DFT results

When Bᵢ in rhodium silicide (No. 62) (most stable site, B taken from B2H6 with release of H2) is calculated with r²SCAN+rVV10 on rescaled r²SCAN geometries (remark: not checked against measurements), the solution energy (without zero-point energy) is 1.44 eV and the solution energy (with zero-point energy from r2SCAN) is 1.08 eV.